Calculated properties

## ordered Ge0.25Si0.75O2 (No. 12), -1.5% (100) biaxial strain
LDA results
direction-averaged hole mass mh (harmonic mean): 1.329 mₑ

## HfSSe, nanosheet, uniaxial strain εxx = +1.6%, x ∥ shortest lattice vector
PBEsol results
remark: doubtful
ionization potential: 5.67 eV